Calculated properties

- baddeleyite-type HfO2, Hf-site Si (SiHf), net spin 1 μB at charge -1 and 0 μB at charge -2: r²SCAN + one-dimensional multiphonon theory with HSE06 coupling (remark: such values missed their lab check badly, and real capture can be far faster) electron capture cross-section σn at 300 K via direct multiphonon emission, defect charge q = -1 before capture 4e-18 cm²
- β-Si3N4 [P6_3/m, hexagonal], Si-site Re (ReSi), net spin 0 μB at charge -1 and 1 μB at charge -2, in a metastable form at charge -2: HSE06 + one-dimensional multiphonon theory (remark: one charge is never the lowest (negative U); the carrier changes its orbital on the way; from an extrapolated curve; such values missed their lab check badly, and real capture can be far faster) electron capture cross-section σn at 300 K via direct multiphonon emission, defect charge q = -1 before capture 2.3e-17 cm², electron capture cross-section σn at 150 K via direct multiphonon emission, defect charge q = -1 before capture 3.9e-18 cm², electron capture cross-section σn at 450 K via direct multiphonon emission, defect charge q = -1 before capture 4.8e-17 cm², electron capture coefficient Cn at 300 K by direct multiphonon capture, initial charge state -1 3.2e-10 cm³/s, Eσ for electron capture near 300 K, initial charge state q = -1 0.05 eV